NiPtFeMn in P4mm was studied in PBEsol, where its magnetic moment equals 1.83 μB/atom.

Within r2SCAN, Ag3Sb in Pmm2 (+1% biaxial strain in the (001) plane) is found to have a density of states within about 0.2 eV of the Fermi level of 0.291 states/eV per atom, a mean Fermi velocity of 9.351 10⁵ m/s, an energy relative to the unstrained cell of 1.130 meV/atom and a mean in-plane stress, positive in tension of 0.827 GPa.